## MgZn₄O₅(010) slab in Immm, orthorhombic, 4.3 Å thin film
rigid-ion Morse (force field) results
surface energy: 1.0 J/m²